formula, symmetry, theory, result
SrZn4, Cmcm, r²SCAN, mean Bader charge (Sr) 1.38 e; mean Bader charge (Zn) -0.34 e
Pa3Ni4Si4, Immm, r²SCAN, reflectance (450 nm) 45 %; reflectance (550 nm) 54 %; reflectance (633 nm) 54 %; reflectance (650 nm) 54 %
PbCuO2Cl, Cmcm, r²SCAN+U, nearest neighbours (Cu–O) 1.83 Å; nearest neighbours (Pb–O) 2.54 Å; nearest neighbours (Pb–Cl) 3.05 Å
Hf2NiSb, P21/m, r²SCAN, nearest neighbours (Ni–Sb) 2.57 Å; nearest neighbours (Hf–Ni) 2.63 Å
Y11Co4Al9, Cmmm, r²SCAN, states at the Fermi level 0.50 per eV per atom
BaLuHO2, P3221, r²SCAN, energy above hull 0.0 meV/atom; cohesive energy 5.57 eV/atom; density 7.27 g/cm³
Ti2NiSb, P21/m, r²SCAN, interband ε2 (0.5 eV) 74; interband ε2 (0.75 eV) 40; interband ε2 (1 eV) 28; interband ε2 (1.25 eV) 22; interband ε2 (1.5 eV) 22; interband ε2 (2 eV) 21
Ba2PbUO6, Fm-3m, r²SCAN shifted to the HSE06 gap, refractive index at long wavelengths 2.17; electronic permittivity 4.69; refractive index at 589 nm 2.25; onset of direct absorption at 1 per μm 3.53 eV; calculated onset above band gap 0.96 eV; onset of direct absorption at 10 per μm 4.33 eV
Ba4RhCu2Zn, P-6m2, r²SCAN+rVV10, field gradient Vzz (Rh) 5.77 ×10²¹ V/m²; field gradient's asymmetry (Rh) 0.00; field gradient Vzz (Zn) 4.51 ×10²¹ V/m²; field gradient's asymmetry (Zn) 0.00; quadrupole coupling size (Zn) 13.3 MHz; highest NQR line (Zn) 3.99 MHz
C13H9N3O2, P21, r²SCAN+rVV10, formation energy 0.02 eV per atom
Rh4PdPt2, R-3m, r²SCAN, absorption of a small sphere in water (400 to 700 nm) 7.8 μm²/μm³; absorption of a small sphere in water (700 to 1350 nm) 1.4 μm²/μm³
half-Heusler MgNiBi, F-43m, r²SCAN, interband ε2 (0.5 eV) 15; interband ε2 (0.75 eV) 20; interband ε2 (1 eV) 9.4; interband ε2 (1.25 eV) 5.0; interband ε2 (1.5 eV) 7.5; interband ε2 (2 eV) 3.1